Computed values

## rhombohedral Rh₂AuSn₄ (space group R-3m)
DFT-r2SCAN results
shear modulus: 38.4 GPa
Young's modulus E: 103 GPa
Poisson's ratio σ: 0.35
crystal density: 9.93 g cm⁻³
hydrostatic bulk modulus: 113 GPa
universal anisotropy index (5G_V/GR + KV/KR − 6): 0.53

## Rb2FeCl4 (space group I4/mmm)
r2SCAN+U+rVV10 results
effective mass of holes in the a–b plane: 3.6 m_0